| Compound | Space group | Case | Theory | Result |
|---|---|---|---|---|
| MgIn3 | I4/mmm | on the lattice of TiIn3 | OFR2 | density of states within about 0.2 eV of the Fermi energy 0.366 states/eV per atom; mean Fermi velocity ⟨v$_F$⟩ 13.55 10⁵ m/s |
| Li2InI3 | P-4m2 | at 4 GPa | BEEF-vdW | mean atomic volume 30 Å³/atom |